DFT results

At the ωB97M-V//ωB97X-D3(BJ) level, the product complex of the gas-phase protolysis Hf(N(CH3)2)4 + (CH3)2NNH2 → Hf(CH3N(CH3)NH)(N(CH3)2)3 + HN(CH3)2 (multiplicity = 1) (remark: not checked against measurements) shows an enthalpy at 298 K relative to the separated reactants of -94.7 kJ/mol.

At the PBE0-D3(BJ)//ωB97X-D3(BJ) level, the reactant adduct in the vapor-phase protolysis step Rh(OH)Cl2 + H2O → Rh(OH)2Cl + HCl (multiplicity = 1) (remark: not checked against measurements; a ground state's spin is unsure) shows an enthalpy at 298 K relative to the separated reactants of -84.9 kJ/mol.

According to PBE0-D3(BJ)//ωB97X-D3(BJ), the entrance-channel complex of the gas-phase Si(CH3)3(OCH3) + Al(CH3)3 → Si(CH3)4 + Al(CH3O)(CH3)2 exchange reaction (multiplicity = 1) (remark: not checked against measurements) has an enthalpy at 298 K relative to the separated reactants of -78.8 kJ/mol.

According to r2SCAN-D4//ωB97X-D3(BJ), the product complex of the gas-phase ligand exchange V(N(CH3)2)4 + SiH2Cl2 → V(N(CH3)2)3Cl + SiH2ClN(CH3)2 (doublet) (remark: not checked against measurements) has an enthalpy at 298 K relative to the separated reactants of -76.6 kJ/mol.

According to PBE0-D3(BJ)//ωB97X-D3(BJ), the product complex of the gas-phase oxygen transfer IrCl3 + N2O → IrOCl3 + N2 (triplet) (remark: not checked against measurements; strong spin-orbit coupling is left out) has an enthalpy at 298 K relative to the separated reactants of -108.7 kJ/mol.

At the r2SCAN-D4//ωB97X-D3(BJ) level, the reactant complex of the gas-phase insertion Ti(N(CH3)2)2Cl2 + SiF2 → Ti(N(CH3)2)2(SiClF2)Cl (singlet) (remark: not checked against measurements) shows an enthalpy at 298 K relative to the separated reactants of -38.2 kJ/mol.

According to PW6B95-D3(BJ)//ωB97X-D3(BJ), the reactant complex (RC) of the oxidative addition MoI4(g) + N2H4(g) → Mo(NH2)2I4(g) (S = 1) (remark: not checked against measurements) has an enthalpy at 298 K relative to the separated reactants of -98.5 kJ/mol.

At the PBE0-D3(BJ)//ωB97X-D3(BJ) (ωB97X-V for some structures) level, an intermediate in the gas-phase ligand-exchange reaction MoOF4 + Al(C2H5)3 → MoO(C2H5)F3 + Al(C2H5)2F (singlet spin state, old bonds retained alongside the new) (remark: not checked against measurements) shows an enthalpy at 298 K relative to the separated reactants of -65.2 kJ/mol.

According to PW6B95-D3(BJ)//ωB97X-D3(BJ), the gas-phase reactant complex of Zr(N(CH3)2)4 + CH3OH -> Zr(N(CH3)2)3(CH3O) + HN(CH3)2 (protolysis) (multiplicity = 1) (remark: not checked against measurements) has an enthalpy at 298 K relative to the separated reactants of -40.1 kJ/mol.

At the r2SCAN-D4//ωB97X-D3(BJ) level, the product complex of the gas-phase protolysis Hf(N(CH3)2)3Cp + CH3OH → Hf(N(CH3)2)2(CH3O)Cp + HN(CH3)2 (multiplicity = 1) (remark: not checked against measurements) shows an enthalpy at 298 K relative to the separated reactants of -106.5 kJ/mol.

At the PW6B95-D3(BJ)//ωB97X-D3(BJ) level, the reactant complex for gas-phase abstraction from Pt(CH3)2(CO)2 by atomic oxygen to give Pt(CH2)(CH3)(CO)2 and OH (S = 1) (remark: not checked against measurements) shows an enthalpy at 298 K relative to the separated reactants of -43.8 kJ/mol.

At the ωB97M-V//ωB97X-D3(BJ) level, an intermediate of the gas-phase ligand exchange TiF4 + Ga(CH3)3 → Ti(CH3)F3 + Ga(CH3)2F (singlet, with both the old and the new bonds) (remark: not checked against measurements) shows an enthalpy at 298 K relative to the separated reactants of -0.6 kJ/mol.

According to PBE0-D3(BJ)//ωB97X-D3(BJ), the product complex of the vapor-phase ligand redistribution Ta(CH3O)5 + SiH2Cl2 → Ta(CH3O)4Cl + SiH2ClOCH3 (multiplicity = 1) (remark: not checked against measurements) has an enthalpy at 298 K relative to the separated reactants of -115.8 kJ/mol.

At the r2SCAN-D4//ωB97X-D3(BJ) level, the reactant complex of the gas-phase protolysis Ru(acac)2(CO)2 + HCl → Ru(acac)Cl(CO)2 + Hacac (singlet; Hacac: acetylacetone (enol), acac: acetylacetonate) (remark: not checked against measurements) shows an enthalpy at 298 K relative to the separated reactants of -33.3 kJ/mol.

According to PW6B95-D3(BJ)//ωB97X-D3(BJ), an intermediate in the gas-phase ligand-exchange reaction WBr5 + AlI3 → WBr4I + AlBrI2 (doublet, both the original and the newly formed bonds present) (remark: not checked against measurements; strong spin-orbit coupling is left out) has an enthalpy at 298 K relative to the separated reactants of -109.2 kJ/mol.

At the r2SCAN-D4//ωB97X-D3(BJ) level, the encounter complex of the gas-phase protolysis WOCl4 + CH3CH(CH3)OH → WO(CH3CH(CH3)O)Cl3 + HCl (multiplicity = 1) (remark: not checked against measurements) shows an enthalpy at 298 K relative to the separated reactants of -75.8 kJ/mol.